First-principles data

Crystal  Space group  Functional  ΔE$_f$ [eV per atom]
PZT 50/50  #123  PBEsol  -2.46
zirconium tungsten vanadium oxide (Zr$_2$WVO$_8$)  #65  r²SCAN  -2.99